Simulation summary

crystal	case	method	remark	result
gaseous Ga(SiH3)Cl2	-	PBE0-D3(BJ)	-	electric dipole moment 2.86 D; HOMO level -8.44 eV; computed E_gap (HOMO-LUMO) 6.40 eV; ZPE correction to the electronic energy 71.1 kJ mol⁻¹; standard molar entropy at 298 K 378 J/(mol K); ω of the strongest IR band (harmonic) 843 cm⁻¹
gaseous SnH3(SiH3)	name: trihydrido(silyl)tin	ωB97M-V without VV10//ωB97X-D3(BJ)	-	μ 0.28 D
gaseous Co(Me-amd)2	Me-amd: N,N'-dimethylacetamidinato	PBE0-D3(BJ)	a ground state's spin is unsure	electric dipole moment 0.02 D; HOMO level -5.33 eV; computed E_gap (HOMO-LUMO) 5.08 eV; ZPE correction to the electronic energy 685.8 kJ mol⁻¹; standard molar entropy at 298 K 592 J/(mol K); ω of the strongest IR band (harmonic) 1595 cm⁻¹
gaseous Co(tmeda)(hfac)2	from the crystal with space group P21/c, 4 formula units per primitive cell	rev-vdW-DF2	-	dipole moment μ 7.78 D; mean Co–O bond distance 2.014 Å; mean Co–N bond distance 2.192 Å
single gas-phase pair of neutral B and Ga atoms	sign convention: + for a positive Ga end, state: lowest found	scalar-relativistic r2SCAN	-	dipole moment at R = 0.8 Å 0.79 D; dipole moment at R = 0.9 Å 0.96 D; dipole moment at R = 1 Å 1.12 D; dipole moment at R = 1.1 Å 1.27 D; dipole moment at R = 1.2 Å 0.92 D; dipole moment at R = 1.3 Å 0.85 D
gaseous AlH2(CH3CH(CH3)O)	-	PBE0-D3(BJ)	-	dipole moment μ 0.94 D; HOMO energy -8.03 eV; computed ΔE_HOMO-LUMO 6.99 eV; zero-point correction 293.1 kJ mol⁻¹; standard molar entropy at 298 K 351 J/(mol K)
gaseous AlMe2Cl(NHMe2)	-	PBE0-D3(BJ)	-	electric dipole moment 5.74 D; HOMO level -7.10 eV; computed E_gap (HOMO-LUMO) 6.53 eV; ZPE correction to the electronic energy 444.0 kJ mol⁻¹; standard molar entropy at 298 K 448 J/(mol K); ω of the strongest IR band (harmonic) 687 cm⁻¹
gaseous [Sb(OiPr)3]2	-	PBE0-D3(BJ)	-	electric dipole moment 0.03 D; HOMO level -6.94 eV; computed E_gap (HOMO-LUMO) 6.50 eV; ZPE correction to the electronic energy 1548.0 kJ mol⁻¹; standard molar entropy at 298 K 938 J/(mol K); ω of the strongest IR band (harmonic) 1147 cm⁻¹
single gas-phase pair of neutral K and W atoms	sign convention: + for a positive W end, state: lowest found	scalar-relativistic r2SCAN	-	dipole moment at R = 2.2 Å -6.08 D; dipole moment at R = 2.4 Å -6.36 D; dipole moment at R = 2.6 Å -6.70 D; dipole moment at R = 2.8 Å -6.93 D
gaseous CoCl	name: cobalt monochloride	ωB97M-V without VV10//ωB97X-D3(BJ)	-	μ 5.11 D
gaseous Al(HCOO)(CH3)Cl	-	ωB97X-D3(BJ)	-	dipole moment μ 2.91 D
gaseous Hf(OSiF(OSiH3)2)(CH3O)3	-	ωB97X-D3(BJ)	-	dipole moment μ 4.32 D
gaseous GeCl3(StBu)	-	PBE0-D3(BJ)	-	electric dipole moment 3.59 D; HOMO level -7.65 eV; computed E_gap (HOMO-LUMO) 5.71 eV; ZPE correction to the electronic energy 337.0 kJ mol⁻¹; standard molar entropy at 298 K 482 J/(mol K); ω of the strongest IR band (harmonic) 438 cm⁻¹
single gas-phase pair of neutral Nb and Ba atoms	sign convention: + for a positive Ba end, state: lowest found	scalar-relativistic r2SCAN	-	dipole moment at R = 0.35 Å -0.35 D; dipole moment at R = 0.4 Å -4.49 D; dipole moment at R = 0.45 Å -3.81 D; dipole moment at R = 0.5 Å -2.69 D; dipole moment at R = 0.6 Å -1.11 D; dipole moment at R = 0.7 Å -1.57 D
gaseous Mo(NtBu)2(OtBu)2	-	PBE0-D3(BJ)	-	electric dipole moment 1.73 D; HOMO level -6.29 eV; computed E_gap (HOMO-LUMO) 5.62 eV; ZPE correction to the electronic energy 1325.5 kJ mol⁻¹; standard molar entropy at 298 K 752 J/(mol K); ω of the strongest IR band (harmonic) 1006 cm⁻¹
single gas-phase pair of neutral Al and In atoms	sign convention: + for a positive In end, state: lowest found	scalar-relativistic r2SCAN	-	dipole moment at R = 0.5 Å 1.09 D; dipole moment at R = 0.6 Å 1.95 D; dipole moment at R = 0.7 Å 1.72 D; dipole moment at R = 0.8 Å 1.03 D; dipole moment at R = 0.9 Å 0.22 D; dipole moment at R = 1 Å -0.41 D
an isolated pair of neutral Pd and I atoms	lowest electronic state found, positive if the I end is positive	scalar-relativistic r2SCAN	-	dipole moment at R = 0.8 Å 1.54 D; dipole moment at R = 0.9 Å -4.48 D; dipole moment at R = 1 Å 1.60 D; dipole moment at R = 1.1 Å 0.88 D; dipole moment at R = 1.2 Å -0.05 D; dipole moment at R = 1.3 Å -0.86 D
gaseous Ir(CO)4	-	PBE0-D3(BJ)	-	electric dipole moment 0.01 D; HOMO level -5.67 eV; computed E_gap (HOMO-LUMO) 2.00 eV; ZPE correction to the electronic energy 86.8 kJ mol⁻¹; standard molar entropy at 298 K 410 J/(mol K); ω of the strongest IR band (harmonic) 2102 cm⁻¹
gaseous AlC8H18NO, the monomer of Al2(C6H12NO)2(Me)4 (C6H12NO has SMILES CC([O-])=NC(C)(C)C)	from the crystal with space group C2	rev-vdW-DF2	-	dipole moment μ 4.04 D
gaseous CH3NCH2	-	PBE0-D3(BJ)	-	dipole moment μ 1.51 D; HOMO energy -7.38 eV; computed ΔE_HOMO-LUMO 6.93 eV; zero-point correction 179.2 kJ mol⁻¹; standard molar entropy at 298 K 260 J/(mol K)
gaseous TiCl3(SMe)	name: trichloro(methanethiolato)titanium	ωB97M-V without VV10//ωB97X-D3(BJ)	-	μ 2.16 D
gaseous RhH2(EtCp)	-	ωB97X-D3(BJ)	-	dipole moment μ 2.36 D
gaseous Nb(NtBu)(NMe2)3	from the crystal with space group R-3, 2 formula units per primitive cell, an ordered model of a disordered crystal	rev-vdW-DF2	-	dipole moment μ 0.94 D; lowest harmonic vibrational frequency 19 cm⁻¹; mean Nb–N bond distance 1.956 Å
gaseous SiBr3	-	PBE0-D3(BJ)	-	electric dipole moment 0.37 D; HOMO level -6.87 eV; computed E_gap (HOMO-LUMO) 3.21 eV; ZPE correction to the electronic energy 9.7 kJ mol⁻¹; standard molar entropy at 298 K 354 J/(mol K); ω of the strongest IR band (harmonic) 467 cm⁻¹
gaseous CoHCpI(CO)	-	ωB97X-D3(BJ)	-	dipole moment μ 5.24 D
gaseous Rh(C2H4)2(acac)	acac: acetylacetonate	PBE0-D3(BJ)	-	dipole moment μ 1.60 D; HOMO energy -5.96 eV; computed ΔE_HOMO-LUMO 4.79 eV; zero-point correction 585.3 kJ mol⁻¹; standard molar entropy at 298 K 488 J/(mol K)
single gas-phase pair of neutral C and Xe atoms	sign convention: + for a positive Xe end, state: lowest found	scalar-relativistic r2SCAN	-	dipole moment at R = 0.15 Å -2.73 D; dipole moment at R = 0.2 Å -2.49 D; dipole moment at R = 0.25 Å -2.71 D; dipole moment at R = 0.3 Å -3.21 D; dipole moment at R = 0.35 Å -4.31 D; dipole moment at R = 0.4 Å 2.22 D
gaseous MoF4Cl	name: chlorotetrafluoromolybdenum	ωB97M-V without VV10//ωB97X-D3(BJ)	-	μ 0.15 D
single gas-phase pair of neutral S and Cs atoms	sign convention: + for a positive Cs end, state: lowest found	scalar-relativistic r2SCAN	-	dipole moment at R = 1.2 Å 1.01 D; dipole moment at R = 1.3 Å 0.84 D; dipole moment at R = 1.4 Å 1.44 D; dipole moment at R = 1.5 Å 1.98 D; dipole moment at R = 1.6 Å 2.05 D; dipole moment at R = 1.8 Å 1.88 D
single gas-phase pair of neutral B and P atoms	sign convention: + for a positive P end, state: lowest found	scalar-relativistic r2SCAN	-	dipole moment at R = 0.3 Å -1.35 D; dipole moment at R = 0.35 Å -0.96 D; dipole moment at R = 0.4 Å -0.63 D; dipole moment at R = 0.45 Å -0.33 D; dipole moment at R = 0.5 Å -0.05 D; dipole moment at R = 0.6 Å 0.47 D
gaseous BH3(thf)	name: trihydrido(tetrahydrofuran)boron	ωB97M-V without VV10//ωB97X-D3(BJ)	-	μ 5.51 D
gaseous NbO(NEt2)3	-	PBE0-D3(BJ)	-	electric dipole moment 3.12 D; HOMO level -5.77 eV; computed E_gap (HOMO-LUMO) 5.48 eV; ZPE correction to the electronic energy 1101.4 kJ mol⁻¹; standard molar entropy at 298 K 685 J/(mol K); ω of the strongest IR band (harmonic) 2975 cm⁻¹